Calculations on an ultrathin sheet of Br2 Nb1 Se2 [C2/m, No. 12] (1-layer slab) with HISS+SOC yield a calculated smallest direct gap of 2.526 eV.
With DFT (r2SCAN), we obtain for Al1 As2 In2 Sb1 [I4̄m2, No. 119] a lattice constant a of 4.315 Å and a lattice constant c of 18.32 Å.
Calculations on the neutral V(La) defect in La1 Ni4 Sc1 [F4̄3m, No. 216] (supercell size: 24 atoms) with r2SCAN+rVV10 yield a density of states within about 0.4 eV of the Fermi level of 0.780 states/eV per atom.
Calculations on Co2 Ir1 Ni5 [I4/mmm, No. 139] with DFT (r2SCAN) (remark: doubtful: the cell and its end members may not have kept one structure) yield an energy of mixing from CoIr3 and CoNi3 in the Pm-3m structure of -42.09 meV/atom.
Calculations on Co1 Ru5 [P3̄m1, No. 164] with DFT (r2SCAN) yield a density of states within about 0.4 eV of the Fermi level of 0.852 states/eV per atom, a spin polarisation near the Fermi level of -8.11 % and a largest spin moment on one atom of 1.790 μB.
Calculations on the neutral Ni(Cu) defect (next to 8 Al, 3 Cu and 3 Ni) in Al6 Co1 Cu3 Ni2 [Cmmm, No. 65] (24-atom cell, μ_i = μ_i(pure element)) with DFT (r2SCAN) yield a formation energy of -0.8 eV.
With HISS, we obtain for the Ga(Pd) defect (site 2 of 2) in palladium pyrophosphate [C2/c, No. 15] (substituted fraction x = 1/8) a calculated widest gap near the Fermi level of 2.935 eV, a calculated gap between filled and empty levels of 2.935 eV, a net spin moment of the cell of 1 μB and a largest spin moment on one atom of 0.828 μB.
Calculations on the neutral Y(Sc) defect in Pd2 Sc1 Y1 [Fm3̄m, No. 225] (supercell size: 32 atoms) with hybrid DFT (HSE06) yield a density of states within about 0.4 eV of the Fermi level of 0.509 states/eV per atom.
With SevenNet-l3i5 (machine-learned potential), we obtain for Co3 Ni2 Ru1 Ta2 [Cmmm, No. 65] a formation energy of -0.3 eV/atom.
With hybrid DFT (HSE06), we obtain for In7AlAs8 [I-4m2] a calculated widest gap near the Fermi level of 0.688 eV and a calculated gap between filled and empty levels of 0.688 eV.
Calculations on RbZn4P3 [R-3m] with DFT (r2SCAN) yield a calculated widest gap near the Fermi level of 0.685 eV and a calculated gap between filled and empty levels of 0.685 eV.
Calculations on a neutral W vacancy (site 1 of 2) in W4MoSi10 [Immm] (30-atom cell, from the pure elements) with DFT (r2SCAN) yield a formation energy of 3.7 eV.